* bare W(110) surface, reaction [C11H19O2]* + Hf(NMe2)4 → NMe2* + [C11H19O2]Hf(NMe2)3* (Hf(NMe2)4 = tetrakis(dimethylamido)hafnium) at a full inhibitor layer of 2,2,6,6-tetramethyl-3,5-heptanedione (enol) (bound by Hthd → C11H19O2* + ½ H2; 1.3 per nm²), 1.48 nm² cell: rev-vdW-DF2//r2SCAN+rVV10 (remark: not checked against measurements; from a constrained structure, not a true saddle) saddle-point energy relative to the isolated reactants 4.40 eV, surface reaction barrier starting from the adsorbed state 5.11 eV
* wurtzite AlN (P63mc), interstitial Si: HSE06 hybrid DFT (remark: a lower state may be missing; the host's gap may be too narrow; this method missed its lab check) (2+/0) defect level above the top of the valence band 3.75 eV, (2+/0) defect level below the bottom of the conduction band 1.85 eV, (0/-) defect level above the top of the valence band 3.96 eV, (0/-) defect level below the bottom of the conduction band 1.64 eV, (-/2-) defect level above the top of the valence band 4.65 eV, (-/2-) defect level below the bottom of the conduction band 0.95 eV
* amorphous InGaZnO4, Zn atom (with a share of the trapped electrons; neighbours O at 1.94, 2.00 and 2.20 Å; nearest metal In at 2.67 Å; 1.86 Å from the defect) at an O vacancy (charge 0; the missing O was bonded to 2 In, 1 Ga and 1 Zn; nearest metals In at 1.8 Å, Zn at 1.9 Å, Ga at 2.2 Å, In at 2.7 Å and Zn at 3.2 Å): LAK ΔSCF on r2SCAN geometries (remark: not checked against measurements; a learned potential made the glass) Zn 2p core-level shift (CLS) from the mean Zn binding energy in the pristine film -0.16 eV
* gaseous Ga(O)H, name: hydridooxogallium: B2GP-PLYP-D3(BJ)//ωB97X-D3(BJ) (remark: not checked against measurements) vertical ionisation energy (VIE) 10.21 eV, adiabatic ionisation energy 9.98 eV, adiabatic electron affinity 0.66 eV, first VDE of the corresponding monoanion 1.53 eV
* methylated amorphous SiO2 (a model of SiOCH), with 2.8 Si-CH3 and 1.4 OH per nm², SiH3(NSi2H6) adsorbed, 1.45 nm² cell: transition-state theory on optB88-vdW//r2SCAN+rVV10 (remark: not checked against measurements; one patch of a glass that a learned potential made; the slab may have a lower form) Ea(molecular desorption, 250 °C) in the Arrhenius rate law 0.66 eV, 150 °C rate constant for desorption as the intact molecule, as log10(k/s⁻¹) 8.8, 250 °C rate constant for desorption as the intact molecule, as log10(k/s⁻¹) 10.3, 350 °C rate constant for desorption as the intact molecule, as log10(k/s⁻¹) 11.3, 450 °C rate constant for desorption as the intact molecule, as log10(k/s⁻¹) 12.0
* Si(100)-(2×1) with H-Si-Si-H surface dimers (one H per dimer atom), SiH3(NSi2H6) adsorbed, 1.18 nm² cell: r2SCAN+rVV10 shortest distance from the molecule's Si to the surface's H 2.85 Å
* H at the coincidence interface of Al(111) with Al2-terminated α-Al2O3(0001), one solute atom per 0.83 nm², matched at 3:1 surface cells, rotated by 30°, Al2O3 strained by 2.8% and 2.8%: RPBE (remark: the same calculation in r2SCAN missed its lab check; an idealized interface, with no sites tried inside the Al2O3; the interface's composition is only metastable; the fracture surfaces are metastable; the conductor would break within itself first) free-surface minus interface segregation energy per solute atom (Rice-Wang, negative = embrittling), with the solute on the Al2O3 fracture surface -1.04 eV
* an intermediate of the gas-phase ligand exchange MoBr4 + BH3 → MoHBr3 + BH2Br, triplet, with both the old and the new bonds: PW6B95-D3(BJ)//ωB97X-D3(BJ) (ωB97X-V for some structures) (remark: not checked against measurements) relative enthalpy at 298 K (vs. separated reactants) -80.0 kJ/mol
* 3C-SiC (F-43m, cubic), Sc substitutional on Si (Sc_Si), charge -1, no free-carrier scattering, 1e20 defects/cm³: r2SCAN + T-matrix and Boltzmann transport (remark: this method missed its lab check on dopants that give free carriers; the defect's scattering is probably a little low) average inverse relaxation time for phonon-defect scattering at 2 THz 0.23 ns⁻¹, average inverse relaxation time for phonon-defect scattering at 3 THz 1.5 ns⁻¹, average inverse relaxation time for phonon-defect scattering at 4 THz 8.1 ns⁻¹, average inverse relaxation time for phonon-defect scattering at 6 THz 270 ns⁻¹, average inverse relaxation time for phonon-defect scattering at 8 THz 130 ns⁻¹, average inverse relaxation time for phonon-defect scattering at 12 THz 54 ns⁻¹
* single In impurity atom in H-free SiOC glass with 9% C, charge +1, Fermi level at mid-gap, mean over cells' lowest sites: HSE06 on r2SCAN geometries (remark: not checked against measurements; the glass is a bond-switching model) solution energy relative to a free In atom -1.95 eV
* amorphous indium gallium zinc oxide with an atomic ratio of In:Ga:Zn = 2:1:1, Ga atom (bonded to 4 O at 1.78 to 1.88 Å), defect-free, quenched sample 5: r2SCAN with semicore states (remark: such values missed their lab check; a learned potential made the glass) ⁷¹Ga quadrupolar coupling constant C_Q -19.7 MHz
* gas-phase reaction IrCp(cod) → Ir(cod) + Cp, cod: 1,5-cyclooctadiene: a collision-limit estimate on CCSD(T)//PBE0-D3(BJ) (remark: not checked against measurements) log10 of the upper-bound first-order rate constant (s⁻¹) in the high-pressure limit at 200 °C -32.6, log10 of the upper-bound first-order rate constant (s⁻¹) in the high-pressure limit at 300 °C -23.3, log10 of the upper-bound first-order rate constant (s⁻¹) in the high-pressure limit at 400 °C -16.8
* reaction 3 IrCp(CO)2(g) + 5 SiH3N(CH3)2(g) → Ir3Si5(s) + 4 CpH(g) + 5 HCN(g) + 6 CO(g) + 31/2 H2(g): CCSD(T) with measured sublimation enthalpies and rev-vdW-DF2's formation energy of the solid reaction enthalpy at 298 K 7.54 eV
* hydrogen-covered silicon (001) 2×1 surface, reaction Si3H8(g) + H* → Si2H5* + SiH4(g) (exchange with a surface group; the molecule's Si atom gives one of its own H atoms to the leaving group, and takes the surface's) at a surface Ge atom next to Ge, 2.36 nm² cell: transition-state theory on RPBE//r2SCAN+rVV10 (remark: not checked against measurements) lg(r/s⁻¹) per free surface site, gas → TS, 1 Torr, 400 °C -14.5, lg(r/s⁻¹) per free surface site, gas → TS, 1 Torr, 600 °C -10.9, lg(r/s⁻¹) per free surface site, gas → TS, 1 Torr, 800 °C -8.6, lg(r/s⁻¹) per free surface site, gas → TS, 1 Torr, 1000 °C -7.0
* thermal ALD of Ir on Ir(211) from Ir(CH2CHCH2)3, then H2O, doses: 10 Pa for 2 s then 100 Pa for 10 s, with 5 s purges: a mean-field microkinetic model on r2SCAN+rVV10//rev-vdW-DF2 (worse than guessing on published processes) (remark: this model missed its lab check; every site acts as a step edge in the model; the precursor already loosens a ligand as it lands; the model has no sink for the precursor's carbon, so any that stays limits growth; near this end, growth that counts as self-limited may still rise with the dose) ALD window lower temperature limit, 50–400 °C scan 350 °C
* NiAl(110) with 1.1 Br per nm² on its terrace, etch step *NiBr + *Br → NiBr2(g) (the Ni is an adatom, and takes Br from the terrace), 0.92 nm² cell: transition-state theory on r2SCAN+rVV10 (remark: not checked against measurements; the products lie above the transition state) log10 of the rate constant for crossing the barrier (in s⁻¹) at 25 °C 8.8, log10 of the rate constant for crossing the barrier (in s⁻¹) at 250 °C 10.4, log10 of the rate constant for crossing the barrier (in s⁻¹) at 600 °C 11.3
* (100) 180° domain wall in tetragonal PbTiO3, at -2% biaxial strain across the polar axis: DFT (PBEsol) (remark: not checked against measurements) domain wall energy density 318.3 mJ/m², barrier to domain-wall propagation by one step, whole wall moving together 505.1 mJ/m², difference in polarization between the domains on either side of the wall 240.1 μC cm⁻²
* dissociation of adsorbed SiH4 into adsorbed SiH3 and H on Mo(110): r2SCAN+rVV10//rev-vdW-DF2 (remark: the same calculation in rev-vdW-DF2 missed its lab check; it probably has a faster way to split; no saddle was found on the path) barrier along the proposed path, relative to the adsorbed reactant 0.00 eV, apparent barrier along the proposed path, referenced to the gas-phase reactant -2.78 eV
* single NbOCl2 sheet adopting the NbOI2 crystal structure, at -2% strain along the halogen-bridged axis with the other axis held, uniform polarization reversal at fixed lattice: HSE06 on r2SCAN+rVV10 geometries (remark: not checked against measurements; not at this method's own saddle) switching barrier 43.72 meV per 8-atom cell
* Gd in place of Hf paired with a vacancy of O at the 180° domain wall on (010) in polar orthorhombic (Pca21) Hf0.5Zr0.5O2, with the tetragonal pattern kept and the polar layers in register, cations ordered in planes that alternate along c, charge +1, defect at (0, 0, 0) and (0.25, -0.25, 0.25) of the non-polar parent's cell, 3-fold O site, one defect per 53 Å² of wall: PBEsol on r2SCAN+rVV10 geometries (remark: not checked against measurements; the wall slides freely from some places; the wall is held partway through a step, so it depends on the defects' spacing; uncorrected for its images' field, which can attract the wall) trapping energy of the defect at the domain wall, positive if attractive 0.510 eV
* a-Rh80C20, melt-quenched: DFT (PBEsol) (remark: some light atoms bonded to each other; not fully relaxed; a learned potential made the glass) shortest C–C distance 1.41 Å, shortest C–Rh distance 1.88 Å, shortest Rh–Rh distance 2.36 Å
* bare Co(0001), reaction AlMe2(OiPr) → C5H12AlO* + H* (by C-H scission; AlMe2(OiPr) = isopropoxodimethylaluminium), 0.84 nm² cell, gas at 10 Pa: transition-state theory on r2SCAN+rVV10 (remark: this method missed its lab check on sticking probabilities; assumes that the H is carried off; with estimated vibrations) log10(r_net / s⁻¹) per site at 150 °C, competing reactions neglected 4.4, log10(r_net / s⁻¹) per site at 250 °C, competing reactions neglected 4.3, log10(r_net / s⁻¹) per site at 350 °C, competing reactions neglected 4.3, log10(r_net / s⁻¹) per site at 450 °C, competing reactions neglected 4.3
* the gas-phase dissociative electron attachment e⁻ + AlH3(NH3) → AlH2(NH3) + H⁻: ωB97M-V//ωB97X-D3(BJ) (remark: not checked against measurements) 0 K thermochemical limit for the reaction 3.07 eV
* the gas-phase dissociative ionization e⁻ + Ta(NtBu)(NEt2)3 → Ta(NEt2)3 + NtBu⁺ (rearranged) + 2 e⁻: r2SCAN-D4//ωB97X-D3(BJ) (remark: not checked against measurements) 0 K thermochemical limit for the reaction 12.09 eV